DFT results

Al1 As2 Ga2 In1 Sb2 [Cm] (-3% uniaxial deformation along [001], cell otherwise fixed) was studied in GGA-PBEsol, where its strain energy equals 8.291 meV/atom and its axial stress under uniaxial loading (tensile positive) equals -3.344 GPa. Be2 Hg4 Se5 Te1 [Cm] (under biaxial strain of -1.5% in the (001) plane) was studied in PET-OMAD-S+D3(BJ) (machine-learned potential), where its strain energy equals 3.646 meV/atom and its average of the two in-plane principal stresses (tension taken as positive) equals -1.655 GPa. Al2S3 [C2/m] (-3% biaxial strain in the (001) plane, other dimensions held) was studied in rVV10, where its strain energy equals 17.43 meV/atom and its average of the two in-plane principal stresses (tension taken as positive) equals -4.367 GPa. Al4 As1 S3 [I4/mmm] (ε_[001] = +3.6%, uniaxial) was studied in CHGNet 0.3.0 (machine-learned potential), where its strain energy equals 6.539 meV/atom and its axial stress under uniaxial loading (tensile positive) equals -0.431 GPa. Within LDA, Al1 B1 N2 [P3m1] (under biaxial strain of +1% in the (0001) plane) is found to have a strain energy of 2.875 meV/atom and an average of the two in-plane principal stresses (tension taken as positive) of 5.654 GPa. Within PBEsol+D3(BJ), rock-salt CdS [Fm-3m] (-0.5% uniaxial strain along [111]) is found to have a strain energy of 0.172 meV/atom and an axial stress under uniaxial loading (tensile positive) of -0.459 GPa. Within PET-MAD-S 1.6 (machine-learned potential), Fr2 H3 Rb1 [I4/mmm] ((100) biaxial strain, ε∥ = -3%, ε⊥ = 0) is found to have a strain energy of 6.494 meV/atom and an average of the two in-plane principal stresses (tension taken as positive) of -1.214 GPa. Within PET-MAD-S 1.6 (machine-learned potential), Al3 Ga1 N3 P1 [Cm] (under biaxial strain of +1.5% in the (010) plane) is found to have a strain energy of 5.505 meV/atom and an average of the two in-plane principal stresses (tension taken as positive) of 4.521 GPa. cubic gallium(III) nitride (sheared by +1.2% between the [110] and [001] axes) was studied in r²SCAN, where its strain energy equals 0.864 meV/atom and its stress in shear equals 1.955 GPa. Pb4Cd2S3Se3 [C2/m] (+0.75% uniaxial strain along [010]) was studied in LDA, where its strain energy equals 0.315 meV/atom and its axial stress under uniaxial loading (tensile positive) equals 0.557 GPa. Within MACE-MPA-0 (machine-learned potential), Cd1 Mg2 O4 Zn1 [R-3m] (ε_[0001] = +2%, uniaxial) is found to have a strain energy of 2.977 meV/atom and an axial stress under uniaxial loading (tensile positive) of 4.468 GPa. Within r²SCAN, Al3 Cu1 Nb1 Ta1 [R3m] (ε_[1-100] = -1%, uniaxial) is found to have a strain energy of 1.456 meV/atom and an axial stress under uniaxial loading (tensile positive) of -3.131 GPa. Within r²SCAN, ZnCd3SSe2Te [Cm] (+3% uniaxial strain along [010]) is found to have a strain energy of 3.626 meV/atom and an axial stress under uniaxial loading (tensile positive) of 1.384 GPa. Within r²SCAN+D3(BJ), At1 O2 Sb1 [Cmcm] ((001) biaxial strain, ε∥ = +2%, ε⊥ = 0) is found to have a strain energy of 10.13 meV/atom and an average of the two in-plane principal stresses (tension taken as positive) of 3.694 GPa. Within SevenNet-0 (machine-learned potential), In1 N2 Sc1 [P4/nmm] (under biaxial strain of -0.75% in the (001) plane) is found to have a strain energy of 1.289 meV/atom and an average of the two in-plane principal stresses (tension taken as positive) of -2.294 GPa. Within SevenNet-l3i5 (machine-learned potential), AgSnGaF6 [P3] (-3% biaxial strain in the (0001) plane) is found to have a strain energy of 6.769 meV/atom and an average of the two in-plane principal stresses (tension taken as positive) of -2.482 GPa. Within r²SCAN, Al1 Bi1 In1 Sb1 [Pmm2] (under biaxial strain of -2.4% in the (010) plane) is found to have a strain energy of 11.03 meV/atom and an average of the two in-plane principal stresses (tension taken as positive) of -2.220 GPa. As1 Ba1 F1 [Cmcm] (under biaxial strain of +2% in the (001) plane) was studied in r²SCAN, where its strain energy equals 5.867 meV/atom and its average of the two in-plane principal stresses (tension taken as positive) equals 1.899 GPa. Within BEEF-vdW, Be2 Cd2 Hg1 S6 Zn1 [Cm] (sheared by +0.75% between the [100] and [010] axes) is found to have a strain energy of 0.058 meV/atom and a stress in shear of 0.124 GPa. AlNbO4 [I41md] (+2.25% shear strain between [001] and [100]) was studied in r²SCAN, where its strain energy equals 1.983 meV/atom and its stress in shear equals 2.706 GPa. Within HSE, orthorhombic nickel monogermanide [Pnma] (ε_[010] = +3%, uniaxial) (remark: doubtful) is found to have a strain energy of 5.346 meV/atom. Bi1 Cu1 O1 Se1 [P4/nmm] (under biaxial strain of -0.75% in the (001) plane) was studied in PET-OMAD-S (machine-learned potential), where its strain energy equals 0.841 meV/atom and its average of the two in-plane principal stresses (tension taken as positive) equals -1.076 GPa. Mg2 S3 Se1 Zn2 [Pm] (ε_[010] = -1.6%, uniaxial) was studied in PET-MAD-S 1.6 (machine-learned potential), where its strain energy equals 1.272 meV/atom and its axial stress under uniaxial loading (tensile positive) equals -1.167 GPa. D019 Fe3Ga [P6_3/mmc] (under biaxial strain of +0.8% in the (10-10) plane) was studied in PET-OMat-S (machine-learned potential), where its strain energy equals 1.074 meV/atom and its average of the two in-plane principal stresses (tension taken as positive) equals 1.685 GPa. Al3 Ga1 N4 [P-4m2] ((001) biaxial strain, ε∥ = -3.6%, ε⊥ = 0) was studied in OFR2, where its strain energy equals 42.56 meV/atom and its average of the two in-plane principal stresses (tension taken as positive) equals -18.61 GPa. Within EAM (force field), bcc niobium metal (under biaxial strain of +2% in the (001) plane) is found to have a strain energy of 9.049 meV/atom and an average of the two in-plane principal stresses (tension taken as positive) of 3.976 GPa. MgSiO3 post-perovskite [Cmcm] (+2.25% shear strain between [010] and [100]) was studied in GGA-PBEsol, where its strain energy equals 0.978 meV/atom and its stress in shear equals 1.699 GPa. Within MACE-MPA-0 (machine-learned potential), Hg2 Mg2 S5 Zn1 [R3m] ((11-20) biaxial strain, ε∥ = -2.25%, ε⊥ = 0) is found to have a strain energy of 9.910 meV/atom and an average of the two in-plane principal stresses (tension taken as positive) of -3.046 GPa. niobium diphosphide [C2/m] (under biaxial strain of +0.5% in the (001) plane) was studied in HSEsol (remark: doubtful: the cell isn't fully relaxed), where its strain energy equals 1.031 meV/atom and its average of the two in-plane principal stresses (tension taken as positive) equals 2.016 GPa. Ga3 In1 P3 Sb1 [R3m] (under biaxial strain of +1% in the (0001) plane) was studied in r²SCAN, where its strain energy equals 2.237 meV/atom and its average of the two in-plane principal stresses (tension taken as positive) equals 1.491 GPa. Within GGA-PBEsol, Al4P3As [Amm2] (-1.5% biaxial strain in the (010) plane) is found to have a strain energy of 5.069 meV/atom and an average of the two in-plane principal stresses (tension taken as positive) of -2.542 GPa. Within PET-OMAD-S+D3(BJ) (machine-learned potential), ZnS [P3m1] (-1.5% biaxial strain in the (10-10) plane) is found to have a strain energy of 3.680 meV/atom and an average of the two in-plane principal stresses (tension taken as positive) of -2.122 GPa.